Compound & Space group & Case & Functional & Share of the mode's kinetic energy (on the defect's Si) & Share of the mode's kinetic energy (on a Ga 2.26 Å from the defect's Si) & Share of the mode's kinetic energy (on a Ga 2.23 Å from the defect's Si) & Share of the mode's kinetic energy (on a Ga 2.21 Å from the defect's Si) & Angle of the motion from the c axis (for the defect's Si) [degrees] \\
\hline
wurtzite GaN & P63mc & Si on N's site, charge 0, Cs but nearly C3v symmetry, local vibrational mode: the 3rd highest of 3, in a phonon gap & DFT (r2SCAN) & 0.55 & 0.12 & 0.09 & 0.03 & 80 \\